{"compound": "Sc2 Zn1 Zr1", "space_group": "P4/mmm, No. 123", "method": "DFT (PBEsol)", "Debye temperature from elastic constants [K]": 354.3}
{"compound": "In3BN2P2", "space_group": "P-4m2", "method": "DFT (PBEsol)", "Debye temperature from elastic constants [K]": 380.7}